{"compound": "trigonal HfPt3Se4Te4", "space_group": "P3m1", "system": "freestanding sheet, 2-layer-thick film", "method": "r2SCAN+D3(BJ)", "cleavage energy [J m-2]": 0.47}
{"compound": "beta-indium(II) selenide", "system": "freestanding sheet, 3-layer-thick film", "method": "PET-OMAD-S+D3(BJ) (machine-learned potential)", "cleavage energy [J m-2]": 0.51}
{"compound": "monoclinic Bi2InSbTe6", "space_group": "Pm", "system": "freestanding sheet, 1-layer slab", "method": "PBE+D3(BJ)", "cleavage energy [J m-2]": 0.46}
{"compound": "rhombohedral BiSbSe2Te", "space_group": "R3m", "system": "freestanding sheet, 1-layer slab", "method": "PBE+D3(BJ)", "cleavage energy [J m-2]": 0.45}
{"compound": "α-silver difluoride", "space_group": "Pbca", "system": "freestanding sheet, 2-layer-thick film", "method": "PBE+D3(BJ)", "cleavage energy [J m-2]": 0.51}
{"compound": "rhombohedral antimony tritelluride (Sb2Te3)", "space_group": "R-3m", "system": "freestanding sheet, 3-layer-thick film", "method": "PBE+D3(BJ)", "cleavage energy [J m-2]": 0.48}
{"compound": "trigonal B2S2Te", "space_group": "P-3m1", "system": "freestanding sheet, 1-layer slab", "method": "PBE+D3(BJ)", "cleavage energy [J m-2]": 0.44}
{"compound": "monoclinic ordered In0.5Ga0.5Se", "space_group": "Cm", "system": "freestanding sheet, 3-layer-thick film", "method": "rVV10", "cleavage energy [J m-2]": 0.46}
{"compound": "3R-tungsten disulphide", "system": "freestanding sheet, 1-layer slab", "method": "DFT-LDA", "cleavage energy [J m-2]": 0.30}
{"compound": "trigonal Mg2H2O3", "space_group": "P-3m1", "system": "freestanding sheet, 1-layer slab", "method": "CHGNet 0.3.0+D3(BJ) (machine-learned potential)", "cleavage energy [J m-2]": 0.35}
{"compound": "trigonal HfSeTe", "space_group": "P3m1", "system": "freestanding sheet, 1-layer slab", "method": "PBE+D3(BJ)", "cleavage energy [J m-2]": 0.46}
{"compound": "rhombohedral InSbSeTe2", "space_group": "R3m", "system": "freestanding sheet, 2-layer-thick film", "method": "PBE+D3(BJ)", "cleavage energy [J m-2]": 0.48}